Hf3Zr13W2P18 (space group C2, No. 5), far pair / PBEsol / density of electronic states g(E) within roughly 0.4 eV on either side of the Fermi level: 0.545 states/eV per atom
LaRuPd2Al4 (space group R-3m, No. 166), neutral Al self-interstitial, 32-atom cell / r2SCAN / density of electronic states g(E) within roughly 0.4 eV on either side of the Fermi level: 0.399 states/eV per atom
Ta3Mn (space group P4/mmm, No. 123), Hf substituting for Ta (13-fold site), 1 in 24 / PBEsol / density of electronic states g(E) within roughly 0.4 eV on either side of the Fermi level: 0.763 states/eV per atom
NiAl2O4 (space group I41/amd, No. 141), In substituting for Al, 1 in 8 / PBEsol / density of electronic states g(E) within roughly 0.4 eV on either side of the Fermi level: 0.354 states/eV per atom / spin polarisation of the electronic states near the Fermi level: -99.79 % / total spin moment ms of the cell: 8 Bohr magnetons / maximum site-projected spin moment: 1.548 Bohr magnetons
Cu4AgPd2In3Sn2 (space group Cm) / r2SCAN / density of electronic states g(E) within roughly 0.4 eV on either side of the Fermi level: 0.355 states/eV per atom
Zr6B2CS3 (space group P-1, No. 2) / r2SCAN / density of electronic states g(E) within roughly 0.4 eV on either side of the Fermi level: 0.313 states/eV per atom
L12 TiPd3, Pt substituting for Pd, 4.17% Pt / PBEsol / density of electronic states g(E) within roughly 0.4 eV on either side of the Fermi level: 0.824 states/eV per atom
Pt2CuAl (space group P4/mmm, No. 123), Ca substituting for Pt, 1 in 16 / HSE06 / density of electronic states g(E) within roughly 0.4 eV on either side of the Fermi level: 0.196 states/eV per atom
Zr4NiP (space group P4/mcc, No. 124), Pt substituting for Ni, 12.5% Pt / r2SCAN / density of electronic states g(E) within roughly 0.4 eV on either side of the Fermi level: 0.847 states/eV per atom
Co2Pt3Ni4 (space group C2/m, No. 12) / PBEsol / density of electronic states g(E) within roughly 0.4 eV on either side of the Fermi level: 1.211 states/eV per atom / spin polarisation of the electronic states near the Fermi level: -52.58 % / G_VRH: 108.5 GPa / isotropic Young's modulus in the Voigt–Reuss–Hill (VRH) scheme: 283.8 GPa / maximum site-projected spin moment: 1.865 Bohr magnetons / νH: 0.308
Ti5Ga11 (space group P4mm, No. 99), Cd substituting for Ga (site 7 of 7), 9.09% Cd / PBEsol / density of electronic states g(E) within roughly 0.4 eV on either side of the Fermi level: 0.431 states/eV per atom
A15 Nb3Al (space group Pm-3n), Ir substituting for Nb, 1 in 24 / r2SCAN+SOC / density of electronic states g(E) within roughly 0.4 eV on either side of the Fermi level: 1.056 states/eV per atom